According to LDA on r2SCAN+rVV10 geometries, a shorted capacitor of polar (Pca21) Hf0.5Zr0.5O2 (001) between Ta-ended TaN(111) electrodes (8 cation planes thick, ordered alloy, rock-salt TaN strained to fit the film, abrupt single-domain model, polarization counted from cubic fluorite, with 1/2 O removed and 1/2 F added for each outermost cation at its top interface, polarized toward the top interface) (remark: not checked against measurements; an electrode reconstructed; an electrode reconstructed in the reference capacitor; includes any change in the interface's reconstruction) has an energy change from the stoichiometric interface (relative to O2 and F2 at 0 K, uncorrected) of 0.39 eV per O replaced.